DFT results

- Sr₂AuP (R3m): PBEsol+D3(BJ) atomic volume 29.1 A^3/atom
- OF₂ (oxygen difluoride) (I4₁/amd), P = 0.5 GPa: PBEsol+D3 (remark: without LO-TO splitting) highest phonon wavenumber at q = 0 (without LO–TO splitting) 944 1/cm